DFT results

Task: estimate the PET-OMAD-S (machine-learned potential) result for YPd5Ge in No. 123.
Answer: C44 57.99 GPa, VRH Poisson's ratio 0.326, longitudinal sound speed in the polycrystalline material 4.694 km/s, S-wave velocity of the polycrystalline material 2.384 km/s and elastic Debye temperature θ_D 313.0 K

Task: estimate the DFT (PBEsol) result for In3AlAs3Sb in No. 160.
Answer: C44 23.51 GPa, VRH Poisson's ratio 0.293, Vickers hardness (empirical model) 3.924 GPa, longitudinal sound speed in the polycrystalline material 4.111 km/s, S-wave velocity of the polycrystalline material 2.223 km/s and elastic Debye temperature θ_D 242.3 K

Task: estimate the DFT (PBEsol) result for CaSn2 in P-3m1.
Answer: C44 26.58 GPa, VRH Poisson's ratio 0.298, longitudinal sound speed in the polycrystalline material 3.519 km/s, S-wave velocity of the polycrystalline material 1.888 km/s and elastic Debye temperature θ_D 203.4 K

Q: What does MACE-MPA-0 (machine-learned potential) give for Mg6CdZnSe8 in P4/mmm?
A: The C44 is 37.98 GPa, the VRH Poisson's ratio is 0.251, the longitudinal sound speed in the polycrystalline material is 4.929 km/s, the S-wave velocity of the polycrystalline material is 2.842 km/s and the elastic Debye temperature θ_D is 339.9 K.

Q: What does PET-OMAD-S (machine-learned potential) give for MgHgS2 in No. 160?
A: The C44 is 13.84 GPa, the VRH Poisson's ratio is 0.377, the longitudinal sound speed in the polycrystalline material is 3.920 km/s, the S-wave velocity of the polycrystalline material is 1.743 km/s and the elastic Debye temperature θ_D is 203.4 K.

Task: estimate the SevenNet-l3i5 (machine-learned potential) result for TiTaC in No. 160.
Answer: C44 39.00 GPa and VRH Poisson's ratio 0.331

Task: estimate the SevenNet-0 (machine-learned potential) result for YZrZn2 in P4/mmm.
Answer: C44 23.98 GPa, VRH Poisson's ratio 0.402, longitudinal sound speed in the polycrystalline material 4.008 km/s, S-wave velocity of the polycrystalline material 1.619 km/s and elastic Debye temperature θ_D 198.6 K

Q: What does SevenNet-0 (machine-learned potential) give for ZrIrNiSi2 in No. 119?
A: The C44 is 41.82 GPa, the VRH Poisson's ratio is 0.396, the longitudinal sound speed in the polycrystalline material is 5.235 km/s, the S-wave velocity of the polycrystalline material is 2.173 km/s and the elastic Debye temperature θ_D is 297.7 K.